Relaxed structures from a DFT study of a Ge vacancy near the interface of HfO2/SiO2 on Si0.5Ge0.5(001) strained to Si

They can include metastable forms and reference structures, such as a clean host or a free molecule. Learned potentials proposed many of the starting structures, and made any amorphous part.

A periodic cell (Ge39H4Hf33O130Si82, charge +1, net moment 1 μB), relaxed in r2SCAN:
288
Lattice="10.8885 0 0 0 10.8885 0 1.0953 -0.3708 38.3968" pbc="T T T"
O 2.832 2.73 0.052
O 8.301 8.107 0.099
Si 9.456 9.249 0.144
Si 4.025 3.837 0.169
Si 1.963 7.031 0.237
Si 1.579 1.718 0.277
Si 4.025 9.427 0.26
Si 7.472 1.783 0.431
Si 7.205 6.942 0.354
Si 9.101 3.601 0.464
Si 2.812 0.074 1.536
Si 0.191 8.08 1.459
Si 8.459 0.019 1.589
Si 5.63 2.719 1.564
Si 3.007 5.464 1.595
Ge 5.591 8.2 1.56
Ge 0.055 2.772 1.703
Si 8.286 5.387 1.724
Si 4.235 1.364 2.943
Ge 1.512 9.492 2.914
Ge 1.533 4.176 3
Ge 4.288 6.822 3.048
Si 9.752 6.77 2.966
Ge 7 9.582 2.968
Ge 9.722 1.298 3.13
Ge 6.887 4.065 3.095
Si 2.89 2.726 4.347
Si 8.358 8.138 4.331
Si 5.568 0.007 4.383
Si 2.897 8.203 4.405
Si 8.333 2.722 4.462
Si 0.163 5.473 4.454
Ge 5.579 5.452 4.545
Ge 0.219 10.811 4.495
Ge 6.956 1.344 5.803
Ge 1.58 1.392 5.834
Si 9.696 4.092 5.824
Ge 1.573 6.815 5.827
Si 4.254 9.533 5.81
Ge 9.645 9.463 5.829
Ge 4.126 4.076 5.871
Ge 7.036 6.832 5.852
Si 2.922 0.002 7.225
Si 8.325 -0.006 7.224
Ge 5.595 2.741 7.242
Si 11.03 2.731 7.221
Si 5.582 8.148 7.222
Si 8.369 5.429 7.257
Si 2.868 5.481 7.349
Ge 11.044 8.123 7.277
Si 9.685 1.354 8.579
Ge 1.55 9.532 8.63
Ge 6.978 9.485 8.597
Ge 4.219 1.391 8.653
Ge 1.418 4.119 8.705
Ge 6.98 4.103 8.679
Si 4.329 6.785 8.713
Ge 9.662 6.78 8.729
Ge 5.587 -0.06 10.009
Si 11.013 0.011 9.971
Si 8.299 2.625 10.004
Si 2.927 2.851 10.039
Si 2.877 8.109 10.022
Si 8.357 8.227 10.099
Si 5.763 5.508 10.203
Ge 10.857 5.367 10.305
Ge 1.532 1.397 11.249
Ge 6.972 1.256 11.436
Ge 4.231 9.467 11.412
Si 9.697 9.596 11.441
Si 4.301 4.167 11.478
Ge 1.515 6.822 11.509
Ge 9.229 3.982 11.71
Ge 7.272 6.875 11.748
Si 2.88 0.077 12.672
Ge 10.989 2.629 12.727
Si 5.606 2.675 12.757
Si 10.953 8.194 12.84
Si 8.298 -0.076 12.939
Si 2.971 5.53 12.914
Ge 5.628 8.215 12.967
Si 7.372 3.864 13.693
Si 9.199 6.878 13.793
Ge 1.421 4.156 14.033
Si 4.181 1.377 14.134
Ge 1.578 9.579 14.061
Ge 9.78 1.194 14.265
O 6.772 5.136 14.545
Ge 4.206 6.935 14.485
Ge 6.925 9.595 14.541
Si 10.526 5.34 15.024
Si 2.558 2.577 15.349
Si 8.696 2.912 15.368
Si 0.562 0.187 15.528
Si 6.136 6.176 15.641
Si 3.215 8.832 15.578
Si 4.959 10.546 15.563
Si 7.982 7.744 15.742
O 9.642 4.185 15.817
O 1.554 1.422 15.928
H 11.064 6.313 16.013
O 7.965 2.342 16.698
O 3.144 3.327 16.656
H 5.205 0.155 16.945
O 11.154 10.31 16.933
O 5.641 5.503 17.029
O 2.433 8.699 17.036
O 8.776 7.891 17.202
Si 1.23 9.408 17.897
Si 2.68 3.453 18.208
Si 7.891 2.707 18.284
O 1.146 4.034 18.285
O 10.075 5.888 18.285
O 6.502 3.515 18.443
Si 5.462 4.738 18.441
Si 9.733 7.457 18.472
O 11.127 8.286 18.5
O 9.317 3.413 18.662
O 3.905 4.379 18.775
O 2.764 1.995 18.893
Si 10.564 4.463 18.899
O 1.94 10.332 19.016
O 7.604 1.398 19.159
O 6.008 5.676 19.636
Si 2.118 0.846 19.831
O 8.986 7.711 19.919
O 0.625 1.384 20.203
O 6.752 10.052 20.265
Si 7.616 0.531 20.52
O 10.766 4.655 20.478
O 9.212 0.262 20.749
Si 6.456 5.206 21.13
O 2.993 0.622 21.161
Si 10.457 1.063 21.363
O 7.899 4.532 21.359
Si 9.245 7.991 21.511
Hf 6.072 8.802 21.614
O 5.345 4.165 21.728
O 10.437 8.941 21.84
O 7.127 1.226 21.89
O 6.455 6.665 21.858
O 3.321 5.764 21.966
Hf 9.784 4.478 22.125
O 10.082 2.428 22.227
O 4.22 8.235 22.184
O 9.377 6.583 22.367
O 1.621 7.703 22.436
O 7.928 8.586 22.364
O 2.909 3.157 22.469
Si 3.955 4.372 22.5
O 11.12 0.287 22.625
Si 3.083 7.191 22.672
O 5.467 10.281 22.862
Hf 3.196 1.045 23.086
O 11.355 4.832 23.439
Hf 0.752 9.233 23.4
O 2.644 9.963 23.574
Hf 7.648 6.649 23.657
Hf 6.64 0.87 23.801
O 4.956 1.96 23.866
O 1.645 1.828 24.036
O 6.533 5.016 24.131
O 3.906 4.605 24.157
Hf 10.493 1.547 24.262
O 8.462 1.987 24.298
O 8.922 4.875 24.253
O 3.409 7.214 24.346
O 5.945 7.628 24.364
Hf 4.503 9.206 24.423
Hf 1.904 3.842 24.475
O 11.528 7.834 24.946
Hf 10.491 6.039 25.043
O 10.693 10.607 25.028
O 8.803 7.466 25.102
O 6.279 10.173 25.176
Hf 7.562 3.612 25.321
Hf 5.099 5.933 25.295
O 3.766 0.347 25.354
O 11.052 3.086 25.558
O 6.633 1.686 25.83
O 1.441 5.488 25.77
Hf 4.597 2.206 26.012
O 2.771 3.021 26.2
O 5.643 4.02 26.243
Hf 2.214 7.329 26.31
O 3.771 8.786 26.324
O 6.761 6.279 26.634
O 3.816 6.037 26.816
O 8.663 9.775 26.823
O 9.851 6.001 26.919
Hf 6.882 -0.234 27.043
Hf 8.357 7.593 27.094
Hf 10.582 10.43 27.085
O 1.51 0.787 27.153
O 8.049 3.761 27.217
O 1.334 9.126 27.169
Hf 3.076 10.485 27.203
O 9.977 1.462 27.332
Hf 0.991 2.726 27.457
O 4.739 0.907 27.652
O 6.549 8.835 27.862
Hf 6.562 4.922 28.202
O 10.025 7.948 28.335
O 1.991 6.909 28.373
O 7.311 1.14 28.486
O 10.44 3.916 28.515
O 2.291 3.798 28.626
Hf 8.927 2.496 28.683
O 4.954 3.682 28.774
Hf 3.431 5.481 28.799
O 8.079 6.172 28.861
Hf 10.011 5.859 29.059
O 5.275 6.403 29.154
O 2.826 9.724 29.168
O 10.676 10.34 29.175
Hf 0.886 8.517 29.282
Hf 5.644 1.884 29.508
O 0.972 1.873 29.662
O 7.347 3.467 29.715
Hf 5.814 8.343 29.692
O 5.452 10.495 29.97
O 3.775 1.514 30.209
O 11.118 6.945 30.43
Hf 2.405 2.978 30.506
O 9.32 1.875 30.582
O 2.949 5.126 30.689
O 7.425 8.211 30.681
Hf 3.647 10.368 30.825
Hf 10.945 0.493 30.888
O 9.583 4.66 31.062
O 4.455 8.479 31.204
O 0.974 9.367 31.195
O 5.9 2.501 31.558
Hf 7.975 3.241 31.701
O 1.992 0.862 31.918
O 1.108 3.696 31.968
Si 7.755 8.408 32.249
Si 10.626 4.504 32.276
O 3.554 3.392 32.379
O 7.124 4.92 32.408
Hf 11.207 7.874 32.446
O 9.217 7.848 32.518
O 9.931 0.09 32.589
O 2.438 7.221 32.577
O 7.506 9.955 32.629
Si 4.877 2.606 32.829
Hf 2.561 5.191 32.762
O 11.279 5.82 32.938
O 7.862 1.712 32.953
O 3.259 9.844 33.017
O 6.551 7.59 33.072
Si 8.459 0.247 33.232
O 4.299 1.131 33.219
Si 2.79 0.48 33.304
O 4.769 5.948 33.257
Hf 4.102 7.96 33.263
O 9.821 3.581 33.384
Si 6.419 5.94 33.408
O 5.468 3.323 34.178
O 11.229 8.709 34.26
O 1.962 0.778 34.627
O 2.479 5.195 34.735
O 7.217 5.84 34.836
O 8.312 0.065 34.862
Si 10.023 3.43 35.039
O 3.464 7.615 35.137
O 11.542 2.876 35.416
O 8.827 2.51 35.589
O 9.681 4.908 35.588
O 9.293 7.458 35.594
O 3.519 2.528 35.679
Si 5.144 2.788 35.695
Si 2.487 6.45 35.746
Si 10.795 8.124 35.687
O 6.233 1.565 35.835
Si 1.988 1.944 35.758
Si 8.525 6.045 35.785
Si 7.846 1.239 35.863
O 11.871 6.978 36.067
O 5.466 3.769 36.973
O 10.836 9.194 36.956
O 1.889 1.236 37.224
O 2.908 5.876 37.222
O 7.92 5.941 37.3
O 8.161 0.774 37.377
H 5.727 9.617 37.422
H 10.679 3.671 37.538
O 4.001 7.937 38.248

A periodic cell (Ge39H4Hf33O130Si82, charge +1, net moment 1 μB), relaxed in r2SCAN:
288
Lattice="10.8885 0 0 0 10.8885 0 1.0953 -0.3708 38.3968" pbc="T T T"
O 2.856 2.696 0.02
O 8.315 8.071 0.074
Si 9.459 9.224 0.144
Si 4.036 3.817 0.163
Si 1.963 7.004 0.233
Si 4.034 9.391 0.23
Si 1.594 1.695 0.258
Si 7.207 6.917 0.342
Si 7.482 1.761 0.42
Si 9.114 3.567 0.438
Si 0.198 8.053 1.44
Si 2.824 0.042 1.493
Si 5.645 2.699 1.545
Ge 5.597 8.173 1.53
Si 8.467 -0.008 1.567
Si 3.015 5.436 1.574
Ge 0.069 2.74 1.672
Si 8.294 5.354 1.683
Si 4.255 1.325 2.905
Si 9.753 6.725 2.93
Ge 1.537 9.459 2.885
Ge 7.013 9.543 2.94
Ge 1.548 4.136 2.974
Ge 4.308 6.787 3.022
Ge 9.751 1.258 3.102
Ge 6.925 4.028 3.078
Si 5.58 -0.037 4.339
Si 2.914 2.684 4.299
Si 8.376 8.102 4.288
Si 8.361 2.665 4.42
Si 0.156 5.419 4.401
Si 2.915 8.164 4.357
Ge 5.617 5.432 4.499
Ge 0.249 10.776 4.453
Ge 1.559 6.77 5.744
Ge 1.626 1.341 5.798
Ge 6.991 1.274 5.758
Ge 4.18 4.028 5.801
Si 9.725 4.021 5.796
Ge 7.057 6.814 5.827
Ge 9.673 9.419 5.782
Si 4.27 9.494 5.77
Si 2.956 -0.048 7.199
Ge 5.629 2.671 7.158
Si 11.077 2.651 7.185
Si 2.87 5.435 7.198
Si 8.382 5.373 7.187
Si 5.603 8.148 7.193
Ge 11.07 8.083 7.207
Si 8.356 10.812 7.176
Si 9.741 1.244 8.539
Ge 4.295 1.326 8.612
Ge 1.553 4.034 8.601
Ge 6.994 4.032 8.593
Ge 9.686 6.722 8.632
Si 4.24 6.771 8.559
Ge 1.571 9.472 8.596
Ge 7.019 9.458 8.618
Si 8.386 2.58 9.89
Si 5.551 5.404 9.929
Si 2.996 2.744 9.993
Si 2.928 8.112 10.007
Si 8.347 8.076 10.048
Si 11.024 10.756 9.984
Ge 5.684 -0.009 10.057
Ge 11.038 5.363 10.074
Ge 1.622 1.264 11.192
Ge 9.587 3.93 11.39
Ge 6.943 6.646 11.378
Ge 1.558 6.772 11.447
Ge 4.31 9.463 11.423
Ge 7.106 1.359 11.484
Si 4.338 4.092 11.452
Si 9.677 9.409 11.455
Ge 11.114 2.539 12.62
Si 3.021 0.106 12.706
Si 5.984 3.015 12.809
Si 7.955 5.003 12.782
Si 2.92 5.414 12.849
Si 10.919 7.969 12.868
Ge 5.702 8.096 12.881
Si 8.357 10.741 12.914
Ge 1.571 9.53 13.977
Ge 9.906 1.133 14.15
Si 4.521 1.475 14.117
Ge 1.522 3.932 14.052
Si 9.445 6.42 14.159
Ge 4.079 6.962 14.294
Ge 7.056 9.42 14.468
Si 2.821 2.477 15.376
Si 10.658 4.825 15.359
Si 5.134 10.49 15.48
Si 3.233 8.917 15.56
O 2.046 1.076 15.781
Si 5.592 5.911 15.817
Si 8.224 7.681 15.769
Si 9.576 2.724 15.925
Si 0.488 0.678 16.04
O 6.953 6.711 16.166
H 0.474 5.492 16.471
O 8.156 2.564 16.711
O 3.06 3.316 16.749
O 10.732 1.959 16.844
H 5.403 0.011 16.888
O 11.332 10.271 16.994
O 2.589 8.702 17.063
O 4.915 5.565 17.232
O 8.975 8.003 17.195
Si 1.373 9.347 17.96
O 6.455 3.683 18.211
Si 7.849 2.857 18.295
Si 2.588 3.341 18.308
O 10.064 5.914 18.348
O 1.109 4.009 18.465
Si 9.821 7.499 18.511
O 11.274 8.212 18.53
Si 5.251 4.7 18.564
O 2.644 1.822 18.827
O 9.248 3.533 18.815
Si 10.546 4.522 19.038
O 3.815 4.124 19.05
O 7.459 1.578 19.187
O 2.025 10.194 19.161
O 5.888 5.634 19.704
Si 2.098 0.754 19.904
O 9.017 7.799 19.911
O 0.597 1.279 20.245
O 6.664 10.166 20.265
Si 7.521 0.652 20.522
O 10.758 4.783 20.595
O 9.116 0.358 20.719
O 2.994 0.661 21.229
Si 6.404 5.245 21.198
Si 10.383 1.083 21.387
O 7.852 4.579 21.396
Si 9.225 8.05 21.518
Hf 6.031 8.887 21.618
O 5.319 4.193 21.821
O 10.426 8.989 21.841
O 7.058 1.319 21.913
O 6.421 6.732 21.865
O 3.306 5.814 21.988
O 10.054 2.477 22.22
Hf 9.724 4.514 22.199
O 4.19 8.294 22.204
O 7.897 8.662 22.34
O 9.329 6.645 22.38
O 2.867 3.206 22.525
O 1.592 7.746 22.462
Si 3.913 4.421 22.55
O 10.989 0.31 22.677
Si 3.057 7.243 22.692
O 5.432 10.344 22.884
Hf 3.174 1.097 23.154
Hf 0.715 9.273 23.43
O 11.316 4.878 23.483
O 2.597 10.01 23.603
Hf 7.616 6.724 23.674
Hf 6.607 0.933 23.83
O 4.931 2.03 23.915
O 1.586 1.858 24.049
O 6.506 5.087 24.142
O 3.858 4.668 24.199
Hf 10.447 1.577 24.303
O 8.425 2.053 24.302
O 8.888 4.934 24.274
O 3.386 7.27 24.365
O 5.919 7.692 24.386
Hf 4.472 9.257 24.441
Hf 1.862 3.878 24.508
O 11.5 7.874 24.971
Hf 10.463 6.086 25.076
O 8.777 7.519 25.123
O 10.661 10.638 25.065
O 6.25 10.226 25.192
Hf 7.525 3.67 25.34
Hf 5.075 5.99 25.314
O 3.737 0.397 25.363
O 11.019 3.127 25.588
O 1.413 5.532 25.803
O 6.615 1.734 25.859
Hf 4.579 2.254 26.059
O 2.742 3.046 26.218
O 5.616 4.07 26.246
Hf 2.192 7.37 26.331
O 3.75 8.831 26.342
O 6.74 6.312 26.649
O 3.794 6.083 26.833
O 8.629 9.809 26.85
O 9.816 6.034 26.943
Hf 6.842 -0.204 27.068
Hf 8.327 7.633 27.121
Hf 10.548 10.455 27.115
O 1.48 0.815 27.167
O 8.025 3.797 27.23
O 1.309 9.156 27.191
Hf 3.046 10.519 27.226
O 9.948 1.49 27.345
Hf 0.962 2.752 27.482
O 4.727 0.915 27.664
O 6.519 8.854 27.871
Hf 6.539 4.952 28.219
O 1.976 6.945 28.394
O 9.999 7.983 28.354
O 7.294 1.167 28.503
O 10.415 3.946 28.528
O 2.27 3.826 28.636
Hf 8.903 2.526 28.698
O 4.937 3.684 28.754
Hf 3.402 5.51 28.81
O 8.048 6.207 28.881
Hf 9.979 5.885 29.082
O 5.251 6.415 29.168
O 2.799 9.758 29.183
O 10.652 10.369 29.197
Hf 0.862 8.543 29.303
Hf 5.631 1.907 29.526
O 0.952 1.901 29.664
O 7.325 3.497 29.727
Hf 5.794 8.358 29.705
O 5.441 10.512 29.979
O 3.758 1.533 30.209
O 11.099 6.963 30.439
Hf 2.389 2.997 30.513
O 9.303 1.905 30.592
O 2.942 5.139 30.697
O 7.407 8.221 30.686
Hf 3.639 10.389 30.837
Hf 10.929 0.519 30.905
O 9.562 4.689 31.065
O 4.431 8.493 31.205
O 0.945 9.386 31.211
O 5.88 2.524 31.561
Hf 7.958 3.262 31.716
O 1.977 0.88 31.917
O 1.087 3.715 31.965
Si 10.605 4.522 32.278
Si 7.734 8.422 32.255
O 3.531 3.402 32.386
O 7.101 4.943 32.399
O 9.196 7.864 32.526
Hf 11.187 7.89 32.462
O 9.908 0.11 32.592
O 2.418 7.234 32.58
O 7.483 9.972 32.619
Si 4.858 2.62 32.833
Hf 2.541 5.205 32.769
O 11.258 5.833 32.946
O 7.833 1.724 32.954
O 3.239 9.855 33.016
O 6.527 7.608 33.077
Si 8.433 0.26 33.231
O 4.286 1.136 33.205
Si 2.774 0.492 33.304
O 4.749 5.961 33.255
Hf 4.08 7.97 33.275
O 9.796 3.587 33.374
Si 6.398 5.955 33.408
O 5.457 3.332 34.176
O 11.216 8.722 34.268
O 1.944 0.784 34.621
O 2.465 5.193 34.732
O 7.203 5.848 34.827
O 8.29 0.064 34.855
Si 10.007 3.43 35.034
O 3.444 7.612 35.139
O 11.529 2.879 35.398
O 8.812 2.506 35.58
O 9.668 4.91 35.574
O 9.28 7.459 35.583
O 3.507 2.537 35.663
Si 5.134 2.792 35.695
Si 10.781 8.125 35.692
O 6.217 1.562 35.825
Si 1.977 1.951 35.753
Si 8.511 6.046 35.778
Si 2.47 6.444 35.751
Si 7.829 1.237 35.861
O 11.852 6.97 36.057
O 5.466 3.771 36.965
O 10.833 9.19 36.957
O 1.888 1.232 37.209
O 2.89 5.853 37.215
O 7.905 5.929 37.285
O 8.152 0.76 37.366
H 5.739 9.569 37.387
H 10.688 3.631 37.51
O 4.006 7.902 38.223

A periodic cell (Ge39H4Hf33O130Si82), relaxed in r2SCAN:
288
Lattice="10.8885 0 0 0 10.8885 0 1.0953 -0.3708 38.3968" pbc="T T T"
O 2.808 2.701 0.014
O 8.27 8.076 0.063
Si 9.423 9.22 0.143
Si 3.998 3.811 0.167
Si 1.929 7.007 0.234
Si 1.553 1.694 0.264
Si 7.17 6.916 0.344
Si 3.992 9.396 0.253
Si 7.441 1.758 0.427
Si 9.067 3.569 0.453
Si 0.156 8.049 1.447
Si 2.779 0.045 1.516
Ge 5.555 8.166 1.544
Si 8.427 -0.01 1.574
Si 5.6 2.692 1.555
Si 2.978 5.437 1.578
Ge 10.913 2.739 1.681
Si 8.247 5.356 1.702
Si 4.204 1.332 2.929
Ge 1.485 9.462 2.904
Ge 1.5 4.145 2.983
Si 9.707 6.736 2.95
Ge 4.262 6.786 3.044
Ge 6.968 9.547 2.953
Ge 9.697 1.266 3.12
Ge 6.868 4.029 3.096
Si 2.858 2.694 4.322
Si 8.329 8.114 4.314
Si 5.532 -0.034 4.36
Si 11.004 5.433 4.423
Si 2.866 8.167 4.381
Si 8.304 2.671 4.452
Ge 5.562 5.427 4.53
Ge 0.195 10.782 4.475
Ge 6.924 1.28 5.796
Ge 1.561 1.355 5.824
Ge 4.109 4.033 5.839
Si 9.671 4.044 5.815
Ge 1.51 6.786 5.785
Ge 7.007 6.821 5.848
Ge 9.617 9.44 5.818
Si 4.219 9.501 5.795
Si 8.294 -0.064 7.229
Si 2.899 -0.033 7.222
Ge 5.551 2.672 7.203
Si 11.004 2.672 7.218
Si 8.343 5.4 7.224
Si 5.551 8.144 7.223
Ge 11.019 8.108 7.249
Si 2.811 5.441 7.255
Si 9.655 1.297 8.592
Ge 6.938 4.05 8.602
Si 4.202 6.773 8.611
Ge 1.516 9.512 8.633
Ge 4.21 1.328 8.669
Ge 1.457 4.046 8.655
Ge 9.645 6.752 8.691
Ge 6.952 9.45 8.661
Si 10.947 -0.079 10.014
Si 8.295 2.647 9.975
Si 5.547 5.4 9.996
Si 2.867 8.115 10.025
Ge 5.627 -0.018 10.097
Si 2.898 2.761 10.062
Si 8.294 8.076 10.146
Ge 10.944 5.371 10.181
Ge 1.485 1.322 11.282
Ge 4.265 9.438 11.438
Ge 6.987 1.388 11.524
Si 4.295 4.077 11.476
Ge 9.358 4.068 11.543
Ge 6.965 6.566 11.512
Ge 1.502 6.81 11.49
Si 9.627 9.479 11.502
Si 2.919 0.072 12.738
Ge 10.954 2.645 12.762
Si 2.969 5.49 12.827
Si 8.308 -0.041 12.934
Si 5.808 2.937 12.932
Si 10.896 8.057 12.891
Ge 5.684 8.08 12.978
Si 7.563 4.696 13.876
Ge 1.517 4.081 14
Ge 1.541 9.533 14.048
Si 4.332 1.404 14.144
Si 9.466 6.637 14.229
Ge 9.681 1.3 14.337
Ge 4.207 6.807 14.443
Ge 7.031 9.52 14.485
Si 2.64 2.514 15.332
Si 8.736 3.203 15.423
Si 10.946 5.278 15.391
Si 0.539 0.18 15.533
Si 3.246 8.777 15.531
Si 5.043 10.462 15.491
Si 6.063 5.766 15.559
Si 8.274 7.873 15.843
O 1.614 1.358 15.875
O 9.977 4.086 16.052
O 6.976 6.944 16.231
H 0.875 5.936 16.436
O 7.873 2.646 16.7
O 3.064 3.333 16.666
H 5.296 -0.009 16.902
O 5.52 4.973 16.88
O 2.516 8.686 17.023
O 11.223 10.289 16.959
O 8.972 8.158 17.311
Si 1.327 9.39 17.898
Si 2.617 3.438 18.215
Si 7.862 2.733 18.323
O 1.091 4.013 18.343
O 10.055 5.942 18.294
Si 5.397 4.59 18.442
Si 9.842 7.533 18.535
O 11.286 8.265 18.595
O 6.424 3.372 18.713
O 9.255 3.471 18.764
O 3.834 4.339 18.835
O 2.739 1.973 18.874
Si 10.522 4.508 18.92
O 2.04 10.306 19.021
O 7.734 1.309 19.06
O 5.973 5.668 19.524
Si 2.13 0.826 19.82
O 9.059 7.76 19.964
O 0.616 1.325 20.171
O 6.755 10.049 20.233
Si 7.631 0.524 20.472
O 10.749 4.742 20.495
O 9.205 0.235 20.806
Si 6.426 5.231 21.037
O 3 0.643 21.161
O 7.872 4.581 21.335
Si 10.465 1.056 21.355
Si 9.242 8.017 21.555
Hf 6.053 8.808 21.571
O 5.315 4.207 21.675
O 7.095 1.254 21.815
O 6.424 6.685 21.781
O 3.283 5.792 21.948
O 10.394 8.99 21.938
Hf 9.751 4.485 22.111
O 10.086 2.439 22.192
O 4.203 8.257 22.186
O 2.888 3.181 22.447
O 9.375 6.601 22.395
O 1.599 7.739 22.438
O 7.89 8.586 22.364
Si 3.932 4.4 22.463
O 11.165 0.324 22.623
Si 3.058 7.216 22.663
O 5.468 10.29 22.829
Hf 3.179 1.074 23.074
O 11.329 4.838 23.43
Hf 0.755 9.27 23.431
Hf 7.613 6.645 23.619
O 2.654 9.987 23.573
Hf 6.63 0.891 23.74
O 4.946 1.975 23.836
O 1.641 1.861 24.041
O 3.892 4.625 24.125
O 6.506 5.017 24.11
Hf 10.488 1.576 24.244
O 8.897 4.875 24.237
O 8.45 2.001 24.255
O 3.387 7.229 24.337
O 5.923 7.626 24.34
Hf 4.501 9.221 24.397
Hf 1.894 3.871 24.462
Hf 10.465 6.058 25.013
O 11.503 7.856 24.955
O 10.686 10.638 25.019
O 8.762 7.461 25.076
O 6.275 10.192 25.138
O 3.761 0.37 25.349
Hf 7.542 3.62 25.301
Hf 5.078 5.941 25.278
O 11.035 3.103 25.55
O 6.622 1.699 25.794
O 1.418 5.51 25.751
Hf 4.585 2.215 25.995
O 2.764 3.044 26.187
O 5.628 4.031 26.227
Hf 2.2 7.344 26.299
O 3.761 8.803 26.305
O 6.737 6.293 26.62
O 3.796 6.044 26.799
O 8.656 9.78 26.797
O 9.829 6.014 26.894
Hf 6.878 -0.218 27.006
O 1.503 0.799 27.14
Hf 8.34 7.598 27.07
Hf 10.571 10.442 27.075
O 8.032 3.77 27.197
O 1.327 9.142 27.161
Hf 3.07 10.497 27.194
O 9.965 1.471 27.32
Hf 0.98 2.737 27.442
O 4.734 0.922 27.637
O 6.531 8.86 27.838
Hf 6.546 4.931 28.183
O 10.013 7.956 28.315
O 1.984 6.923 28.362
O 7.3 1.152 28.457
O 10.425 3.928 28.494
O 2.275 3.81 28.61
Hf 8.913 2.508 28.667
O 4.94 3.695 28.758
Hf 3.419 5.49 28.787
O 8.063 6.182 28.84
Hf 9.994 5.869 29.04
O 5.26 6.417 29.134
O 2.816 9.737 29.16
O 10.661 10.349 29.16
Hf 0.871 8.524 29.272
Hf 5.633 1.892 29.491
O 0.954 1.884 29.643
O 7.331 3.473 29.698
Hf 5.797 8.359 29.67
O 5.446 10.514 29.961
O 3.759 1.525 30.184
O 11.103 6.948 30.41
Hf 2.389 2.986 30.489
O 9.304 1.881 30.563
O 2.936 5.131 30.673
O 7.405 8.213 30.658
Hf 3.641 10.382 30.816
Hf 10.929 0.501 30.875
O 9.565 4.666 31.04
O 4.444 8.491 31.185
O 0.944 9.371 31.182
O 5.88 2.511 31.54
Hf 7.957 3.246 31.688
O 1.975 0.865 31.895
O 1.088 3.7 31.948
Si 7.735 8.408 32.227
Si 10.605 4.507 32.258
O 3.533 3.394 32.361
O 7.102 4.925 32.383
Hf 11.187 7.879 32.441
O 9.196 7.846 32.491
O 9.911 0.095 32.569
O 2.418 7.224 32.556
O 7.49 9.955 32.603
Si 4.857 2.609 32.814
Hf 2.541 5.194 32.75
O 7.839 1.709 32.925
O 11.259 5.822 32.92
O 3.235 9.844 32.997
O 6.531 7.591 33.051
Si 8.438 0.247 33.214
O 4.28 1.127 33.182
O 4.748 5.951 33.233
Si 2.768 0.481 33.286
Hf 4.079 7.96 33.253
O 9.796 3.58 33.36
Si 6.398 5.94 33.389
O 5.445 3.32 34.163
O 11.197 8.71 34.249
O 1.936 0.775 34.603
O 2.464 5.192 34.714
O 8.287 0.06 34.839
O 7.193 5.835 34.813
Si 9.999 3.423 35.022
O 3.441 7.606 35.116
O 11.52 2.87 35.386
O 3.495 2.52 35.647
O 8.8 2.499 35.556
O 9.655 4.902 35.562
O 9.266 7.448 35.566
Si 1.964 1.936 35.745
Si 5.121 2.78 35.686
Si 2.465 6.441 35.737
Si 10.765 8.117 35.679
Si 7.821 1.23 35.85
O 6.207 1.552 35.802
Si 8.497 6.036 35.774
O 11.844 6.965 36.029
O 10.811 9.174 36.949
O 5.444 3.751 36.963
O 1.866 1.221 37.199
O 2.876 5.86 37.205
O 7.887 5.923 37.278
O 8.136 0.764 37.357
H 5.699 9.583 37.414
H 10.63 3.626 37.516
O 3.962 7.914 38.225
